Computed values

Compound	System	Theory	Remark	E_max of the proposed path vs. gas-phase reactant [eV]
the reaction MoF6* → MoF5* + F* on Mo(110) precovered with 7.1 F per nm²	1.12 nm² cell	optB88-vdW//rev-vdW-DF2	the same calculation in rev-vdW-DF2 missed its lab check on clean surfaces' barriers; the layer rearranges into a higher form than its reference, and a lower one may exist; no saddle, as the path falls straight to the products; further bonds break past the saddle	-2.00